The (110) surface of LuCoC (P2_1/c, No. 14) (no spin) was studied in DFT-PBEsol, where its electron work function equals 3.03 eV.

Within DFT-PBEsol, the (111) surface of TiCoPd2 (P4/mmm) is found to have an electron work function of 4.95 eV.

Within DFT (r2SCAN), the (11-20) surface of AlB2-type ZrB2 is found to have an electron work function of 4.02 eV. Experiment gives ZrB2 (P6/mmm) a work function of 3.67 eV (extrapolated to 0 K; increases linearly with temperature, thermionic emission).

Within DFT (r2SCAN), the (110) surface of Nb4W5Bi (P4/m, No. 83) is found to have an electron work function of 3.67 eV.

The (101) surface of Co3Ga (P4/mmm, No. 123) was studied in DFT (r2SCAN), where its electron work function equals 4.29 eV.

The (021) surface of NaLiHgGe (P2_1/m, No. 11) was studied in r2SCAN+rVV10, where its electron work function equals 3.41 eV.

The (12-30) surface of InPa2S6 (P-3, No. 147) was studied in r2SCAN+rVV10, where its electron work function equals 5.14 eV.

Within DFT (r2SCAN), the (211) surface of TiNi4P2 (P4_2/mnm, No. 136) is found to have an electron work function of 4.70 eV.